- Na₂SnS₂Te in Imm2, on the lattice of Ag2SnS2Te: MGGAC calculated Eg 2.6 eV
- LiVRhTl in F-43m: sX-LDA calculated Eg 0.7 eV
- ZrWSe₂Te₂ in P3̄m1: LDA+SOC calculated Eg 0.0 eV
- calcium bismuth oxide CaBi₂O₄ in Fd3̄m: WC calculated Eg 1.7 eV
- Cu2CoS3 in Pmmn, +1% uniaxial strain along [001]: r2SCAN calculated Eg 0.0 eV
- L10 VIr in P4/mmm: PBEsol+DMFT calculated Eg 0.0 eV
- AgZnCdTlS4 in Aem2: HSE06 calculated Eg 1.4 eV
- AgTeS₂ in Pmn2₁, +2% biaxial strain in the (010) plane: SCAN+rVV10 calculated Eg 0.0 eV
- GaAl₃P₂As₂ in Amm2, -1.6% biaxial strain in the (010) plane: r2SCAN calculated Eg 1.5 eV
- Mg₃Zn₂STe₄ in R3m, on the lattice of Cd3Zn2STe4: HSE06 calculated Eg 1.6 eV
- RuCo2NiAl4 in P4/mmm, +2.4% biaxial strain in the (100) plane, other dimensions held: HSE03 calculated Eg 0.0 eV
- yttrium scandium selenide YScSe in P4/nmm, +1.6% biaxial strain in the (001) plane: PBEsol calculated Eg 0.0 eV
- Cd₄SnS₂Se₃ in R3̄m: WC calculated Eg 0.0 eV
- intermetallic Sc₂FeGa₄Sn₂ in I4/mmm: PBEsol calculated Eg 0.0 eV
- antiperovskite Y3TlC in Pm-3m: PBEsol0 calculated Eg 0.0 eV
- Cs2BiSbO4 in C2: r2SCAN+D3(BJ) calculated Eg 2.7 eV